| crystal | symmetry | case | functional | remark | result |
|---|---|---|---|---|---|
| amorphous oxide with a metal composition of In:Ga:Zn = 2:1:3 | - | O atom (bonded to 2 Ga and 1 Zn at 1.82 to 1.94 Å), pristine, quenched model 3 | r2SCAN with semicore states | such values missed their lab check; a learned potential made the glass | quadrupole coupling C_Q of ¹⁷O 5.18 MHz |
| amorphous La2Si2O7 | - | one Ne atom | r2SCAN on r2SCAN+rVV10 geometries | not checked against measurements; a learned potential made the glass; in some cells the energy may include a settling of the glass, or the top is approximate, as no saddle converged, or the gas only turns or shifts at the saddle | barrier to permeation (highest point of the easiest path through the glass, relative to the free gas, median over 5 cells) 1.51 eV |
| wurtzite GaN | P6₃mc | B substitutional on Ga neighboring the F interstitial, charge 0, spin 1/2, about Cs symmetry, nucleus: F with 1 B at 1.38 Å, part of the defect, 2.0 Å from the atom with the most spin | r2SCAN on HSE06 geometries | - | net spin on the atom (in its Voronoi cell) 0.061 electrons |
| (001) surface of monoclinic HfO₂, hydroxylated with 7.6 bridging OH per nm² | - | reaction O-H* + O-Ta(NtBu)(NEt2)2* → (O)2Ta(NtBu)(NEt2)* + HNEt2 (later ligand exchange; following O-H* + Ta(NtBu)(NEt2)3 → O-Ta(NtBu)(NEt2)2* + HNEt2; the grafted Ta is bonded to two O and one OH of the surface), 1.06 nm² surface cell | rev-vdW-DF2//r2SCAN+rVV10 | r2SCAN+rVV10 missed its lab check on barriers | activation barrier 1.00 eV; reverse barrier (from the adsorbed products) 1.12 eV |